DFT results

According to r2SCAN, wurtzite AlN alloyed with Ca and Si at 25% and 25% of the cation sites, respectively (0 GPa, Al24Ca12Si12N48 quasirandom supercell, single configuration) (remark: the same calculation in r2SCAN+rVV10 missed its lab check) has a high-frequency dielectric constant perpendicular to the c axis of 4.59 and a high-frequency relative permittivity ε_∞ along c of 4.64. At the HSE06 level, wurtzite AlN alloyed with Ga and Gd at 12.5% and 12.5% of the cation sites, respectively (0 GPa, Al36Ga6Gd6N48 quasirandom supercell, single configuration) (remark: the same calculation in r2SCAN+rVV10 missed its lab check) shows a high-frequency dielectric constant perpendicular to the c axis of 4.69 and a high-frequency relative permittivity ε_∞ along c of 4.81.